Simulation summary

Within r2SCAN+U, ilmenite-type MnO3Zn is found to have a ΔH_f of -1.8 eV/atom.
AsMn2 in P4/nmm, no. 129 was studied in r2SCAN meta-GGA, where its incompressibility equals 75 GPa.
Cu2Ga2STe3 in C2, no. 5 was studied in HSEsol (remark: without LO-TO splitting), where its highest phonon wavenumber at q = 0 (without LO–TO splitting) equals 323 cm^-1.
Within G0W0 with the Wannier-Mott model (from r2SCAN), AlGeSe in R-3m, no. 166 (remark: with the binding by the Wannier-Mott model) is found to have a computed E_g^opt (G0W0+BSE) of 1.69 eV and an energy of the lowest-lying direct excitonic state at the G₀W₀+BSE level of 1.72 eV.
BrClTl in Fmm2, no. 42 was studied in HSEsol, where its computed band-gap energy equals 3.0 eV.
AgIn2SbTe2 in I-4m2, no. 119 was studied in HSE06+D3, where its computed band-gap energy equals 0.6 eV.
Within r2SCAN meta-GGA, Cd3Hf2O7 in Cmc21 is found to have an incompressibility of 171 GPa.
In the lab, CaAl2O4 (P21/c) shows a formation enthalpy of -2326.3 kJ/mol (298.15 K). Within r2SCAN+rVV10, CaAl2O4 in P21 is found to have a ΔH_f of -3.3 eV/atom.
As5Sc6Te in P63/mmc, no. 194 was studied in r2SCAN, with independent particles, where its 365 nm k value of the film equals 2.04 and its refractive index n of the film at 365 nm equals 2.84.
EuFMnSb in P4/nmm, no. 129 was studied in r2SCAN meta-GGA, where its crystallographic density D_x equals 6.75 g/cm³, its energy relative to competing phases equals -50 meV atom⁻¹ and its energy of cohesion equals 4.21 eV/atom.
Within r2SCAN meta-GGA, ScV2Al4 in I4/mmm is found to have a ratio of the second-largest to the largest principal plasma energy of 1, an α_sol (flat surface) of 48 %, a luminous transmittance in daylight (10 nm film) of 18 %, a plasmonic quality factor −ε_1/ε_2 at 633 nm of 0.00, a R at 633 nm of 52 % and a difference in reflectivity between polarization directions at a wavelength of 633 nm of 5 points.
Within the Bethe-Salpeter equation for an X-ray absorption spectrum (on r2SCAN's bands), Ga5S3Sb3 in Pmm2, no. 25 (remark: at one of S's 2 sites) is found to have a S K-edge XANES first-peak cross section (BSE) of 0.33 Mb.
HgMoO4 in C2/c, no. 15 was studied in HSE06 hybrid DFT, where its computed direct gap E_g^dir equals 3.84 eV.
AsTeZr in Immm, no. 71 was studied in r2SCAN meta-GGA, where its modulus of elasticity in shear equals 45 GPa and its Young's modulus equals 111 GPa.
The (0001) surface plane of Ge5Te6 in R-3, no. 148 was studied in r2SCAN meta-GGA, where its ionization energy equals 4.6 eV.
FeNi6Ti in Fm-3m, no. 225 was studied in r2SCAN meta-GGA, where its volume equals 11 Å3/atom.
In the lab, As2Cu3O8 (lammerite, P21/c) shows a refractive index of 1.9 (at 589 nm). As2Cu3O8 in P-1, no. 2 was studied in r2SCAN+U with independent particles and r2SCAN+U's gap, at long wavelengths, where its static birefringence Δn (IPA) equals 0.188 and its index of refraction n(λ → ∞) at the independent-particle level equals 2.04.
orthorhombic FeGaO3 in Pna21, no. 33 was studied in r2SCAN+U, where its lowest Γ-point optical vibrational wavenumber equals 90 cm^-1.
Ag2CuGaO4 in P2/m, no. 10 was studied in Meep, on r2SCAN+U with the gap of HSE06, where its wire-grid polarizer extinction ratio at 365 nm equals 13.2 dB and its WGP transmittance at 365 nm equals 71 %.
Ta8W in I4/mmm, no. 139 was studied in r2SCAN meta-GGA, where its computed band-gap energy equals 0.0 eV.
Within r2SCAN meta-GGA, GeLa2Si2 in Cmcm, no. 63 is found to have a volume of 24 Å3/atom.
Within r2SCAN meta-GGA, Cu2S4SnTl2 in Ibam, no. 72 is found to have a ΔH_f of -0.4 eV/atom.
Within r2SCAN meta-GGA, BaIn5 in P6/mmm, no. 191 is found to have a volume of 30 Å3/atom.
As measured, Bi4Ti3O12 (Aea2) has a density of 7.85 g/cm³ (orthorhombic). Bi4Ti3O12 in Aea2 was studied in r2SCAN meta-GGA, where its crystallographic density D_x equals 7.93 g/cm³, its energy relative to competing phases equals -16 meV atom⁻¹ and its energy of cohesion equals 5.30 eV/atom.